DFT results

Task: estimate the MACE-MPA-0 (machine-learned potential) result for SnGeSi4 [Cm, #8] (+0.8% uniaxial strain parallel to [100]).
Answer: E(ε) − E(0) 0.498 meV/atom and uniaxial stress (tension positive) 0.788 GPa

Task: estimate the RPBE result for MnS2 (manganese disulphide) [Pnnm, #58] ((001) in-plane biaxial strain of +4.5%, no out-of-plane cell relaxation).
Answer: net magnetization 0.00 μ_B/atom